[rev-vdW-DF2//r2SCAN+rVV10] Cu(111) (clean surface), isopropanol adsorbed, surface cell area 0.88 nm² (remark: this method missed its lab check on desorption): molecular E_ads, negative for exothermic adsorption = -0.52 eV
[r2SCAN+rVV10] yttrium- and fluorine-doped tetragonal HfO₂ (space group P42/nmc) with Y on 12.5% of the cation sites and F on 6.25% of the anion sites, fully relaxed, single Hf₂₈Y₄O₆₀F₄ SQS (remark: the tetragonal cell is distorted, and is tetragonal only on average): effective coordination of Y atoms = 7.5, average bond distance of Y to its bonded neighbors = 2.310 Å, effective coordination of Hf atoms = 6.6, average bond distance of Hf to its bonded neighbors = 2.131 Å, effective coordination of O atoms = 3.4, average bond distance of O to its bonded neighbors = 2.146 Å
[HSE06 on r2SCAN geometries] amorphous In-Ga-Zn oxide (In:Ga:Zn = 2:1:1), Ga atom (bonded to 4 O; 3.39 Å from the defect) at an O vacancy (charge 0; the missing O was bonded to 2 In and 1 Ga; nearest metals In at 1.6 Å, In at 1.8 Å, In at 2.7 Å, Ga at 2.8 Å and Ga at 3.4 Å) (remark: such values missed their lab check; a learned potential made the glass): C_Q(⁷¹Ga) = 25.7 MHz
[TASK on r2SCAN geometries] F-43m 3C-SiC with N impurities filling 3.12% of the C sites (N_N = 1.5×10²¹ cm⁻³), periodically repeated neutral dopants, lattice constants fixed at the undoped r2SCAN values, no SOC (remark: not checked against measurements): root-mean-square matrix element for electron scattering by dopants, multiplied by the cell volume, at wavevector transfer 1.44 Å⁻¹ and 0.00 eV from the band edge = 40 eV Å³